With r²SCAN+rVV10, we obtain for a Pca2_1 HfO₂ (100) slab in vacuum (6 cation layers) (polar axis ∥ c, biaxial strain ε = +3%, uncapped) (remark: not checked against measurements; it may have no barrier to the lower form; only metastable) a surface formation energy (mean of both faces, relative to the equally strained crystal) of 1.86 J/m², an energy relative to the unstrained bulk monoclinic (P21/c) phase of 651.1 meV per cation, an excess energy over the most stable geometry identified for the same slab of 69 meV per cation and a vacuum-level difference ΔE_vac between the two sides (absolute value) of 0.00 eV.